compound; symmetry; system; theory; remark; result
Cr3Si-type Mo₃Sn; -; Lu substitutional on Mo, 1 in 24; DFT (r2SCAN); -; "cell length a 5.117 Å; average distance from the dopant site to its 14 nearest neighbors 3.007 Å; change in cell volume per atom 1.367 %"
FeN2; Pnnm; -; DFT (r2SCAN); doubtful: it relaxed to a cell whose proportions differ from the given one's by over 8%; total magnetic moment per atom 0.6 μB per atom
YAgS₂; No. 10; Hg substitutional on Ag, 1 in 8; hybrid DFT (HSE06); doubtful: the run may have ended in a false, metastable or unconverged electronic or spin state; "calculated largest energy gap near the Fermi level 1.499 eV; calculated ε(lowest unoccupied) − ε(highest occupied) 0.000 eV; total spin moment per cell 0.000 μ_B; largest atomic spin magnetic moment 0.000 μ_B"
SiO₂; No. 72; Cu substitutional on Si (site 1 of 2), 1 in 12; DD-r²SCANH; -; "calculated ε(lowest unoccupied) − ε(highest occupied) 3.985 eV; total spin moment per cell 3 μ_B; largest atomic spin magnetic moment 1.166 μ_B"
YZr₂Ga; No. 63; -; DFT (r2SCAN); -; "cell length a 4.312 Å; b-axis lattice constant 20.71 Å; lattice constant c 4.243 Å; crystallographic density Dx 5.978 g/cc; mean NN distance 3.006 Å; shortest interatomic contact 2.982 Å"
TiPt₃CuAg; No. 6; -; rVV10; -; density of states N(E) averaged over approximately EF ± 0.4 eV 0.442 states/eV per atom
NbW₂S₃Se₃; No. 156; Sb substitutional on Nb, 1 in 4; r²SCAN+D3(BJ); -; density of states N(E) averaged over approximately EF ± 0.4 eV 0.152 states/eV per atom
Mg7Sb; P-6m2; neutral Mg-on-Sb antisite, 48-atom cell, Mg-rich; OFR2; doubtful: it includes the strain energy of another functional's geometry; formation energy 0.1 eV
LaNi2O4; C2/c; Mg substituting for La, 1 in 4; HISS; -; "calculated largest energy gap near the Fermi level 0.853 eV; calculated ε(lowest unoccupied) − ε(highest occupied) 0.853 eV; total spin moment per cell 5 μ_B; largest atomic spin magnetic moment 0.872 μ_B"
AgCu₉(101) slab; No. 123; 5.1 Å film; DFT (PBEsol); -; workfunction 4.6 eV
CuAgGa4As2Te4; C222; -; PET-OMAD-S+D3(BJ) (machine-learned potential); -; "arithmetic mean of the Voigt and Reuss shear moduli 24.09 GPa; VRH Young's modulus 63.71 GPa; maximum zone-centre vibrational frequency of the computational cell 250.2 cm⁻¹; energy of mixing ΔE_mix (reference states: CuGa₂AsTe₂ and AgGa₂AsTe₂, both in space group I-4m2) 4.751 meV per atom; Voigt-Reuss-Hill Poisson ratio ν_VRH 0.323; longitudinal acoustic velocity (polycrystalline average) 3.907 km/s"
Zr₂HF; No. 115; -; DFT (r2SCAN); -; density of states N(E) averaged over approximately EF ± 0.4 eV 0.462 states/eV per atom